DFT results

- Sr5As4 [Cmce, No. 64]: r2SCAN + SOC (remark: The undoped crystal's own electrons and holes change the coefficient by 10 μV/K or more up to 10¹⁸ per cm³ at 600 K and up to 10¹⁹ at 900 K, and the second set's often at heavier doping and lower temperature too. Those values hang on the gap, and on giving electrons and holes the same relaxation time. r2SCAN usually makes a gap too narrow. HSE06 gives these bands a gap of 1.03 eV) ratio of electrical conductivity to relaxation time at 300 K without doping 1e-05 ×10¹⁸ per Ω m s
- Ag3ReBr2Cl6 [C2/m]: DFT-r2SCAN T_C 172 K, magnetic transition temperature from mean-field theory (MFT) 227 K, Curie–Weiss θ 227 K, D_sw 512 meV Å², exchange constant A 1.4 pJ/m
- ReLi5O6 [C2/m, No. 12], S_O, 4i site, fractional coordinates 0.27, 0, 0.73, growth regime where this defect forms most readily: r2SCAN with HSE06 band edges (remark: further charges may be stable) defect formation energy of the +1 charge state for E_F at the valence band edge 0.35 eV
- Fe2(C2O4)(HPO4)2·2H2O [P-1, No. 2], at 300 kelvin: r2SCAN+U+rVV10 median τ of heat-carrying phonons 8.4 ps